Simulation summary

Formula & Case & Functional & Remark & Result \\
\hline
amorphous InGaZnO4 & O atom (bonded to 3 In; 2.93 Å from the defect) at an O vacancy with one H 4.0 Å away (charge -1; as H on metal; the missing O was bonded to 1 In, 1 Ga and 1 Zn; the metals nearest to the vacant site are Ga at 1.4 Å, In at 1.7 Å, Zn at 2.2 Å, Zn at 3.3 Å and In at 3.5 Å) & HSE06 on r²SCAN geometries & such values missed their lab check; a learned potential made the glass; metals trap two of the electrons, and in HSE06 such forms are almost never as stable as charge +1 & ¹⁷O quadrupole coupling C_Q (eQV_zz/h) 6.89 MHz \\
amorphous indium gallium zinc oxide with an atomic ratio of In:Ga:Zn = 5:1:6 & O atom (bonded to 3 In and 1 Ga; 2.86 Å from the defect) at an O vacancy holding two H (charge 0; as one H on metal and a hydroxyl; the missing O was bonded to 2 In and 1 Ga; nearest metals Ga at 1.9 Å, In at 2.3 Å, In at 2.5 Å, Zn at 3.2 Å and Zn at 3.8 Å) & r²SCAN & such values missed their lab check; a learned potential made the glass; it may ionize in a larger cell & ¹⁷O quadrupole coupling C_Q (eQV_zz/h) -3.60 MHz; η$_Q$ 0.70 \\
amorphous Ga-Zn-O with Ga:Zn = 1:2 & O atom (bonded to 4 Zn; 2.64 Å from the defect) at an O vacancy with one H 2.6 Å away (charge -1; as H on metal; the missing O was bonded to 4 Zn; the metals nearest to the vacant site are Zn at 1.5 Å, Zn at 1.6 Å, Zn at 1.8 Å, Zn at 2.1 Å and Zn at 3.5 Å) & LAK on r²SCAN geometries & such values missed their lab check; a learned potential made the glass; metals trap two of the electrons, and in HSE06 such forms are almost never as stable as charge +1 & ¹⁷O quadrupole coupling C_Q (eQV_zz/h) -3.21 MHz \\
amorphous indium gallium zinc oxide with an atomic ratio of In:Ga:Zn = 3:1:2 & O atom (bonded to 2 In and 2 Zn; 2.80 Å from the defect) at interstitial H (charge +1; as a hydroxyl; nearest metals Zn at 2.5 Å, In at 2.5 Å, In at 2.8 Å, In at 2.9 Å and Ga at 2.9 Å) & HSE06 on r²SCAN geometries & such values missed their lab check; a learned potential made the glass & ¹⁷O quadrupole coupling C_Q (eQV_zz/h) 2.51 MHz \\
amorphous Ga-Zn-O with Ga:Zn = 1:1 & O atom (bonded to 2 Ga and 1 Zn; 2.83 Å from the defect) at an O vacancy holding one H (charge -1; as H on metal; the missing O was bonded to 1 Ga and 2 Zn; nearest metals Zn at 1.5 Å, Zn at 2.1 Å, Ga at 2.7 Å, Ga at 2.9 Å and Ga at 3.4 Å) & HSE06 on r²SCAN geometries & such values missed their lab check; a learned potential made the glass; metals trap two of the electrons & ¹⁷O quadrupole coupling C_Q (eQV_zz/h) 4.55 MHz \\
amorphous In-Ga oxide (In:Ga = 1:2) & O atom (bonded to 2 In and 1 Ga; 2.38 Å from the defect) at interstitial H (charge -1; as a hydroxyl; nearest metals Ga at 2.4 Å, Ga at 2.5 Å, Ga at 2.8 Å, In at 2.9 Å and In at 3.2 Å) & r²SCAN & such values missed their lab check; a learned potential made the glass; metals trap two of the electrons, and in HSE06 such forms are almost never as stable as charge +1; includes a lasting rearrangement of the glass & ¹⁷O quadrupole coupling C_Q (eQV_zz/h) 5.49 MHz; η$_Q$ 0.41 \\
amorphous indium gallium zinc oxide with an atomic ratio of In:Ga:Zn = 3:2:1 & O atom (bonded to 2 In and 1 Ga; 2.86 Å from the defect) at an O vacancy holding one H (charge +1; as H on metal; the missing O was bonded to 1 In, 1 Ga and 1 Zn; nearest metals Ga at 1.8 Å, Zn at 1.9 Å, In at 2.3 Å, Ga at 3.2 Å and Ga at 3.5 Å) & r²SCAN & such values missed their lab check; a learned potential made the glass & ¹⁷O quadrupole coupling C_Q (eQV_zz/h) 4.79 MHz; η$_Q$ 0.51 \\
amorphous In-Ga-Zn oxide (In:Ga:Zn = 2:3:1) & O atom (bonded to 1 In, 1 Ga and 2 Zn; 2.80 Å from the defect) at an O vacancy (charge +2; the missing O was bonded to 2 In, 1 Ga and 1 Zn; nearest metals In at 2.1 Å, Ga at 2.2 Å, In at 2.3 Å, Zn at 2.6 Å and In at 3.2 Å) & LAK on r²SCAN geometries & such values missed their lab check; a learned potential made the glass; the sign means little, as η is near 1 & ¹⁷O quadrupole coupling C_Q (eQV_zz/h) -2.92 MHz \\
amorphous In-Zn-O with In:Zn = 1:2 & O atom (bonded to 1 In and 3 Zn; 2.70 Å from the defect) at an O vacancy with two H 4.3 Å away (charge 0; as two H on metals; the missing O was bonded to 4 In; the metals nearest to the vacant site are In at 2.2 Å, In at 2.7 Å, In at 2.7 Å, In at 2.9 Å and Zn at 3.0 Å) & r²SCAN & such values missed their lab check; a learned potential made the glass; includes a lasting rearrangement of the glass & ¹⁷O quadrupole coupling C_Q (eQV_zz/h) 2.69 MHz; η$_Q$ 0.72 \\
amorphous In-Zn-O with In:Zn = 2:1 & O atom (bonded to 2 In and 1 Zn at 1.88 to 2.07 Å), quenched, defect-free, sample ID 4 & LAK on r²SCAN geometries & such values missed their lab check; a learned potential made the glass & ¹⁷O quadrupole coupling C_Q (eQV_zz/h) 4.84 MHz \\
amorphous indium gallium zinc oxide with an atomic ratio of In:Ga:Zn = 1:4:1 & O atom (bonded to 1 In and 2 Ga; to 1 In and 3 Ga without the defect; 3.07 Å from the defect) at an O vacancy holding one H (charge -1; as H on metal; the missing O was bonded to 1 In, 1 Ga and 1 Zn; nearest metals Ga at 1.7 Å, In at 2.0 Å, Zn at 2.2 Å, Ga at 3.2 Å and Ga at 3.7 Å) & r²SCAN & such values missed their lab check; a learned potential made the glass; metals trap two of the electrons, and in HSE06 such forms are almost never as stable as charge +1 & ¹⁷O quadrupole coupling C_Q (eQV_zz/h) 4.27 MHz; η$_Q$ 0.36 \\
amorphous Ga-Zn oxide (Ga:Zn = 2:1) & O atom (bonded to 3 Ga at 1.88 to 1.99 Å), defect-free, quenched sample 6 & r²SCAN with semicore states & such values missed their lab check; a learned potential made the glass & ¹⁷O quadrupole coupling C_Q (eQV_zz/h) 4.84 MHz \\
amorphous indium gallium zinc oxide with an atomic ratio of In:Ga:Zn = 10:1:1 & O atom (of a hydroxyl; neighbours Zn at 2.09 Å (which has 5 O), In at 2.20 Å (6 O), In at 2.29 Å (5 O); H at 0.969 Å; 0.97 Å from the defect) at interstitial H (charge -1; as a hydroxyl; nearest metals Zn at 2.5 Å, In at 2.6 Å, In at 2.8 Å, In at 2.9 Å and In at 3.3 Å) & r²SCAN & such values missed their lab check; a learned potential made the glass; it may ionize in a larger cell; metals trap two of the electrons, and in HSE06 such forms are almost never as stable as charge +1 & ¹⁷O quadrupole coupling C_Q (eQV_zz/h) -6.54 MHz; η$_Q$ 0.35 \\
amorphous Ga-Zn-O with Ga:Zn = 5:1 & O atom (bonded to 3 Ga at 1.85 to 1.90 Å), quenched, defect-free, sample ID 5 & LAK on r²SCAN geometries & such values missed their lab check; a learned potential made the glass & ¹⁷O quadrupole coupling C_Q (eQV_zz/h) 4.21 MHz \\
a-In$_2$O$_3$ & O atom (bonded to 4 In; 3.44 Å from the defect) at an O vacancy (charge 0; the missing O was bonded to 3 In; nearest metals In at 1.8 Å, In at 2.0 Å, In at 2.6 Å, In at 3.5 Å and In at 3.8 Å) & LAK on r²SCAN geometries & such values missed their lab check; a learned potential made the glass; the structure isn't a minimum in HSE06 & ¹⁷O quadrupole coupling C_Q (eQV_zz/h) -2.03 MHz \\
amorphous In-Zn-O with In:Zn = 1:5 & O atom (bonded to 1 In and 3 Zn; 3.08 Å from the defect) at an O vacancy (charge +2; the missing O was bonded to 4 Zn; nearest metals Zn at 2.1 Å, Zn at 2.4 Å, Zn at 2.5 Å, Zn at 3.1 Å and Zn at 3.2 Å) & LAK on r²SCAN geometries & such values missed their lab check; a learned potential made the glass; includes a lasting rearrangement of the glass & ¹⁷O quadrupole coupling C_Q (eQV_zz/h) 3.63 MHz \\